First-principles data

At the DD-r²SCAN level, the N interstitial in monoclinic zirconia [P2₁/c] (total spin moment of 0 μB in the -1 charge state and 1 μB in the -2 charge state) (remark: a lower electronic state was found; one charge is never the lowest (negative U); one vibration describes it poorly; the host also self-traps holes; such values missed their lab check) shows a free-to-bound emission linewidth at 0 K (hole capture in charge state -2) of 0.48 eV.
According to HSE06, N on Si's site next to interstitial Ni in diamond cubic Si [Fd-3m] (net spin 0 μB at charge +1 and 1 μB at charge 0, in a metastable form at charge 0) (remark: a lower electronic state was found; such values missed their lab check) has a FWHM at 0 K of the luminescence from electron capture by a centre of charge +1 of 0.12 eV.